crystal & system & functional & remark & result \\
\hline
Si$_2$H$_6$* on Br-precovered Mo(110), 6.2 Br nm⁻² & 1.12 nm² surface supercell & r2SCAN+rVV10//rev-vdW-DF2 & the same calculation in rev-vdW-DF2 missed its lab check on clean surfaces; an adsorbed state may be short-lived; only a state on top of the layer, and a chemisorbed one may have been missed; it may split as it lands & adsorption energy ΔE$_{ads}$ (exothermic negative) -0.37 eV \\
interstitial N in a stack of amorphous HfO2 between TiN(001) electrodes with 5.2 more O per nm² & 1.2 Å from the electrode's outer plane at interface 1, 8.6×10¹³ per cm² & HSE & one site in one model; includes another atom's leaving its site; includes a wider rearrangement of the stack; not checked against measurements & formation energy at the metal gate Fermi level, chemical potential from N$_2$ molecules 1.41 eV \\
Nb adatom on free-standing h-BN monolayer containing a four-atom nanopore (one N and its three nearest neighbours) with one H attached to each of its 6 rim atoms & - & HSE06+rVV10 on r2SCAN+rVV10 geometries & the same calculation in r2SCAN+rVV10 missed its lab check & energy of the transition state for crossing the sheet, with the free atom as zero 0.01 eV; energy difference between the penetration transition state and an adatom on the pristine sheet, positive if the transition state is higher 0.93 eV \\
amorphous In-Ga-Zn oxide (In:Ga:Zn = 2:1:1) & O atom (bonded to 2 In and 1 Ga; to 3 In and 1 Ga without the defect; 2.22 Å from the defect) at an O vacancy (charge +2; the missing O was bonded to 2 In and 1 Ga; nearest metals In at 2.2 Å, Ga at 2.7 Å, Zn at 2.7 Å, In at 2.7 Å and Zn at 3.0 Å) & HSE06 on r2SCAN geometries & such values missed their lab check; a learned potential made the glass & C_Q (e²qQ/h) of ¹⁷O -4.29 MHz \\